Computed values

1. Ru2IrNi2Al5 (P4mm), -1.5% uniaxial strain along [100]: PBEsol volume 12.6 Å³ per atom
2. Au1 Ca1 Ge2 Pd1 (No. 119): PET-OMat-S (machine-learned potential) (remark: without LO-TO splitting) highest zone-center phonon 231 cm⁻¹